MgHF in F-43m, No. 216 by PBEsol (remark: doubtful) -> mean electron mass 0.46 electron masses
PbMgSSe in P3m1, No. 156 by GLLB-SC -> mean electron mass 0.26 electron masses
CuGaW2O8 in P2, No. 3, -3% uniaxial deformation along [100] by PBE (remark: doubtful: the differences between the cells may be largely numerical noise or rounding) -> mean electron mass 1.59 electron masses
PbTiO2Se in P4mm, No. 99 by PBEsol (remark: doubtful) -> mean electron mass 0.82 electron masses
collinsite (Ca2MgH4P2O10), +2% biaxial strain parallel to (001), zero out-of-plane strain by vdW-DF-C09 -> mean electron mass 0.46 electron masses
ZnSn2GeO4 in Cm, No. 8 by GLLB-SC (remark: doubtful) -> mean electron mass 0.61 electron masses
NaScHf2O6 in I-42m, No. 121, under an applied pressure of 16 GPa by PBE (remark: doubtful) -> mean electron mass 3.54 electron masses
In2Hf2O7 in C2/m, No. 12 by PBEsol -> mean electron mass 0.46 electron masses
Ba2TiSnO6 in P4/mmm, No. 123 by r²SCAN (remark: doubtful) -> mean electron mass 0.73 electron masses
21R-SiC, uniaxial strain ∥ [0001]: +4.5%, transverse dimensions constant by PBEsol -> mean electron mass 0.53 electron masses [experimental value: unstrained SiC (alpha, wurtzite, P63mc): electron mass = 0.6 m_e (300 K)]
BaSnO2 in P4mm, No. 99 by rev-vdW-DF2 -> mean electron mass 0.42 electron masses
SnSi7C8 in R3m by PBE+D3 -> mean electron mass 0.44 electron masses
Y2SiGeO7 in Cm by PBEsol -> mean electron mass 0.47 electron masses
willemite-II Si3N4, (001) plane strained biaxially by +3% by r2SCAN+rVV10 (remark: doubtful) -> mean electron mass 0.53 electron masses [experimental value: Si3N4 (amorphous): electron mass = 0.5 m_e (film, approximate value)]
InAlO3 in R3c, No. 161 by r²SCAN -> mean electron mass 0.30 electron masses
SnCdO2 in P4mm, No. 99, using the SnMgO2 cell parameters by r²SCAN -> mean electron mass 0.35 electron masses
B4SbP3 in P-43m, No. 215 by PBE+D3(BJ) -> mean electron mass 0.29 electron masses
HfPtS2Se2 in P2/m, No. 10 by PBE+D3(BJ) (remark: doubtful) -> mean electron mass 0.46 electron masses
K2NiF4-type Sr2ZrO4 by rVV10 (remark: doubtful) -> mean electron mass 0.53 electron masses
cubic LaAlO3 in Pm-3m, No. 221, (111) plane strained biaxially by +2.4% by rSCAN -> mean electron mass 0.57 electron masses
ScPb2NbO6 in Amm2, No. 38, -1.5% biaxial strain parallel to (001), zero out-of-plane strain by WC (remark: doubtful) -> mean electron mass 0.98 electron masses
Zn2SO in Cm, No. 8, shear strain of +1.5% between the [001] and [100] directions by GLLB-SC -> mean electron mass 0.21 electron masses
KSc2AgTe4 in P2/m, No. 10 by PBEsol (remark: doubtful) -> mean electron mass 0.44 electron masses
MgScGaO4 in R3m, No. 160, (0001) plane strained biaxially by +1.5% by mBJ -> mean electron mass 0.56 electron masses
HfSiO4 in Fmmm by r²SCAN -> mean electron mass 0.76 electron masses
SbAsF6 in Pm, No. 6, shear strain of +1.8% between the [100] and [010] directions by PBE+D3(BJ) -> mean electron mass 1.60 electron masses
Ge4S3Se5 in C2, No. 5, (001) plane strained biaxially by +1% by r²SCAN -> mean electron mass 0.95 electron masses
ZrGeO4 in R-3m, No. 166, shear strain of +1.2% between the [1-100] and [0001] directions by r²SCAN -> mean electron mass 0.73 electron masses
Sc3AlO6 in R3, No. 146 by r²SCAN (remark: doubtful) -> mean electron mass 2.40 electron masses
YAlGa2N4 in Pm by r2SCAN+D3(BJ) -> mean electron mass 0.23 electron masses
Pb5SnO6, ultrathin sheet by r²SCAN -> mean electron mass 0.48 electron masses
AgNO3 in R-3c, on the lattice of NaNO3 by r²SCAN (remark: doubtful) -> mean electron mass 5.59 electron masses